First-principles data

r2SCAN meta-GGA gives an In atom (bonded to 5 O; 2.93 Å from the defect) at an O vacancy holding one H (charge +1; as H on metal; the missing O was bonded to 4 In; nearest metals In at 2.0 Å, In at 2.4 Å, In at 2.4 Å, In at 2.9 Å and In at 3.4 Å) in amorphous In-Zn mixed oxide with a molar In-to-Zn ratio of 5:1 (remark: not checked against measurements; a learned potential made the glass; without the cell's charged background, about 0.2 eV higher per unit of positive charge; with the core hole its sign may differ) an initial-state In 1s binding-energy shift (relative to its element's mean in the defect-free film) of 0.47 eV and an initial-state In 1s binding-energy shift (relative to the same atom without the defect) of 0.45 eV.
r2SCAN meta-GGA predicts that an In atom (bonded to 5 O and 1 H; to 5 O without the defect; 2.22 Å from the defect) at interstitial H (charge -1; as H on metal; nearest metals In at 1.9 Å, In at 2.0 Å, In at 2.2 Å, In at 3.0 Å and Zn at 3.3 Å) in amorphous In-Zn mixed oxide with a molar In-to-Zn ratio of 2:1 (remark: not checked against measurements; a learned potential made the glass; usually not the lowest form at this charge; includes a lasting rearrangement of the glass; without the cell's charged background, about 0.2 eV higher per unit of positive charge; with the core hole its sign may differ) has an initial-state In 1s binding-energy shift (relative to its element's mean in the defect-free film) of -0.16 eV and an initial-state In 1s binding-energy shift (relative to the same atom without the defect) of -0.18 eV.
r2SCAN meta-GGA gives an In atom (bonded to 6 O; to 7 O without the defect; 2.41 Å from the defect) at an O vacancy (charge +2; the missing O was bonded to 4 In; nearest metals In at 2.1 Å, In at 2.2 Å, In at 2.4 Å, In at 2.7 Å and In at 3.2 Å) in amorphous In-Ga mixed oxide with a molar In-to-Ga ratio of 2:1 (remark: not checked against measurements; a learned potential made the glass; without the cell's charged background, about 0.2 eV higher per unit of positive charge; with the core hole its sign may differ) an initial-state In 1s binding-energy shift (relative to its element's mean in the defect-free film) of -0.09 eV and an initial-state In 1s binding-energy shift (relative to the same atom without the defect) of -0.06 eV.
r2SCAN meta-GGA gives an In atom (bonded to 6 O; to 5 O without the defect; 2.85 Å from the defect) at interstitial H (charge -1; as a hydroxyl; nearest metals Ga at 2.5 Å, Ga at 2.6 Å, In at 2.8 Å, In at 3.0 Å and In at 3.1 Å) in amorphous In-Ga oxide (In:Ga = 1:2) (remark: not checked against measurements; a learned potential made the glass; metals trap two of the electrons, and in HSE06 such forms are almost never as stable as charge +1; includes a lasting rearrangement of the glass; without the cell's charged background, about 0.2 eV higher per unit of positive charge; with the core hole its sign may differ) an initial-state In 1s binding-energy shift (relative to its element's mean in the defect-free film) of 0.27 eV and an initial-state In 1s binding-energy shift (relative to the same atom without the defect) of 0.05 eV.
r2SCAN meta-GGA gives an In atom (bonded to 6 O; 3.67 Å from the defect) at an O vacancy (charge 0; the missing O was bonded to 4 In; nearest metals In at 1.7 Å, In at 2.0 Å, In at 2.3 Å, In at 2.7 Å and In at 3.4 Å) in a-In2O3 (remark: not checked against measurements; a learned potential made the glass; with the core hole its sign may differ) an initial-state In 1s binding-energy shift (relative to its element's mean in the defect-free film) of 0.07 eV and an initial-state In 1s binding-energy shift (relative to the same atom without the defect) of 0.16 eV.
r2SCAN meta-GGA predicts that an In atom (bonded to 6 O; 3.04 Å from the defect) at interstitial H (charge +1; as a hydroxyl; nearest metals Ga at 2.4 Å, Ga at 2.5 Å, In at 2.6 Å, Ga at 2.7 Å and In at 3.0 Å) in amorphous 1:2:1 indium-gallium-zinc oxide (remark: not checked against measurements; a learned potential made the glass; without the cell's charged background, about 0.2 eV higher per unit of positive charge; with the core hole its sign may differ) has an initial-state In 1s binding-energy shift (relative to its element's mean in the defect-free film) of -0.15 eV and an initial-state In 1s binding-energy shift (relative to the same atom without the defect) of 0.10 eV.
r2SCAN meta-GGA gives an In atom (bonded to 6 O; 3.91 Å from the defect) at an O vacancy (charge +2; the missing O was bonded to 1 In and 2 Ga; nearest metals Ga at 2.1 Å, Ga at 2.2 Å, In at 2.8 Å, In at 3.4 Å and In at 3.5 Å) in amorphous 3:1:1 indium-gallium-zinc oxide (remark: not checked against measurements; a learned potential made the glass; without the cell's charged background, about 0.2 eV higher per unit of positive charge; with the core hole its sign may differ) an initial-state In 1s binding-energy shift (relative to its element's mean in the defect-free film) of -0.04 eV and an initial-state In 1s binding-energy shift (relative to the same atom without the defect) of 0.16 eV.
r2SCAN meta-GGA gives an In atom (bonded to 5 O; 3.48 Å from the defect) at interstitial H (charge +1; as a hydroxyl; nearest metals In at 2.7 Å, In at 2.7 Å, In at 2.8 Å, Ga at 3.1 Å and In at 3.5 Å) in amorphous In-Ga mixed oxide with a molar In-to-Ga ratio of 3:1 (remark: not checked against measurements; a learned potential made the glass; without the cell's charged background, about 0.2 eV higher per unit of positive charge; with the core hole its sign may differ) an initial-state In 1s binding-energy shift (relative to its element's mean in the defect-free film) of 0.19 eV and an initial-state In 1s binding-energy shift (relative to the same atom without the defect) of 0.01 eV.
r2SCAN meta-GGA gives an In atom (bonded to 5 O; 3.44 Å from the defect) at interstitial H (charge -1; as a hydroxyl; nearest metals Ga at 2.3 Å, Ga at 2.5 Å, In at 2.5 Å, In at 3.2 Å and In at 3.2 Å) in amorphous In-Ga oxide (In:Ga = 1:1) (remark: not checked against measurements; a learned potential made the glass; metals trap two of the electrons, and in HSE06 such forms are almost never as stable as charge +1; includes a lasting rearrangement of the glass; without the cell's charged background, about 0.2 eV higher per unit of positive charge; with the core hole its sign may differ) an initial-state In 1s binding-energy shift (relative to its element's mean in the defect-free film) of 0.26 eV and an initial-state In 1s binding-energy shift (relative to the same atom without the defect) of -0.04 eV.
r2SCAN meta-GGA predicts that an In atom (bonded to 5 O; 3.53 Å from the defect) at an O vacancy (charge +2; the missing O was bonded to 4 In; nearest metals In at 2.4 Å, In at 2.4 Å, In at 2.6 Å, In at 2.7 Å and Ga at 3.3 Å) in amorphous 3:2:1 indium-gallium-zinc oxide (remark: not checked against measurements; a learned potential made the glass; includes a lasting rearrangement of the glass; without the cell's charged background, about 0.2 eV higher per unit of positive charge; with the core hole its sign may differ) has an initial-state In 1s binding-energy shift (relative to its element's mean in the defect-free film) of -0.40 eV and an initial-state In 1s binding-energy shift (relative to the same atom without the defect) of 0.00 eV.
r2SCAN meta-GGA predicts that an In atom (neighbours O at 2.16, 2.19, 2.19 and 2.20 Å; H at 1.82 Å; nearest metal Ga at 3.37 Å; 1.82 Å from the defect) at interstitial H (charge -1; as H on metal; nearest metals In at 1.8 Å, Zn at 2.2 Å, In at 2.8 Å, In at 3.2 Å and In at 3.2 Å) in amorphous 10:1:1 indium-gallium-zinc oxide (remark: not checked against measurements; a learned potential made the glass; usually not the lowest form at this charge; includes a lasting rearrangement of the glass; without the cell's charged background, about 0.2 eV higher per unit of positive charge; with the core hole its sign may differ) has an initial-state In 1s binding-energy shift (relative to its element's mean in the defect-free film) of 0.28 eV and an initial-state In 1s binding-energy shift (relative to the same atom without the defect) of -0.15 eV.
r2SCAN meta-GGA predicts that an In atom (bonded to 5 O; 2.84 Å from the defect) at interstitial H (charge +1; as a hydroxyl; nearest metals Zn at 2.3 Å, Zn at 2.5 Å, In at 2.8 Å, In at 2.8 Å and In at 3.0 Å) in amorphous In-Zn oxide (In:Zn = 1:3) (remark: not checked against measurements; a learned potential made the glass; includes a lasting rearrangement of the glass; without the cell's charged background, about 0.2 eV higher per unit of positive charge; with the core hole its sign may differ) has an initial-state In 1s binding-energy shift (relative to its element's mean in the defect-free film) of 0.00 eV and an initial-state In 1s binding-energy shift (relative to the same atom without the defect) of 0.31 eV.
r2SCAN meta-GGA gives an In atom (bonded to 5 O; to 6 O without the defect; 2.52 Å from the defect) at an O vacancy holding one H (charge -1; as H on metal; the missing O was bonded to 1 In and 3 Ga; nearest metals Ga at 1.8 Å, Ga at 2.0 Å, In at 2.5 Å, Ga at 2.5 Å and Ga at 3.1 Å) in amorphous 1:4:1 indium-gallium-zinc oxide (remark: not checked against measurements; a learned potential made the glass; metals trap two of the electrons, and in HSE06 such forms are almost never as stable as charge +1; without the cell's charged background, about 0.2 eV higher per unit of positive charge; with the core hole its sign may differ) an initial-state In 1s binding-energy shift (relative to its element's mean in the defect-free film) of 0.22 eV and an initial-state In 1s binding-energy shift (relative to the same atom without the defect) of 0.17 eV.